- Ca2Ta2O7 (Fd-3m): r2SCAN Fröhlich coupling constant α for electrons 2.50, electron-polaron binding energy Eb 200 meV, electron-polaron mass m_pol 1.3 m_0, Fröhlich coupling constant α for holes 4.24, binding energy E_pol of a hole polaron 349 meV, polaron effective mass mp* (holes) 7.2 m_0